Computed values

Compound  Space group  Theory  Result
AuTe2Cl  Cmcm  r2SCAN+rVV10  density 7.01 g/cm³; energy above competing phases 118 meV/atom; cohesive energy 2.76 eV/atom
thallium manganese palladium fluoride Tl$_2$MnPdF$_6$  P4/mmm  r2SCAN+U  volume 15.6 Å³ per atom